Formula & Symmetry & Method & Energy of mixing from AlAsO4 and AlPO4 in the I-4 structure [meV/atom] \\
\hline
Al₂AsPO₈ & I4̄ & DFT (PBE) & 1.783 \\